Computed values

* Ca2Ir2InSn3 [No. 8], neutral Sn interstitial (Sn_i), 32-atom host supercell: DFT (r2SCAN) largest atomic shift in the host crystal 2.483 Å
* h-W2N3: rVV10 DOS near EF (about ±0.2 eV) 0.405 states/eV per atom
* Co5Ni3Ag2 [P3m1]: WC (remark: doubtful: it includes the strain energy of another functional's geometry) enthalpy of formation 0.23 eV atom⁻¹
* Nb2MoGa2 [No. 127], (101) surface, 6.2 Å slab: PBEsol+DMFT largest persistent d-electron local moment in the paramagnet 0.152 Bohr magnetons, highest instantaneous on-site magnetic moment of the d electrons 1.812 Bohr magnetons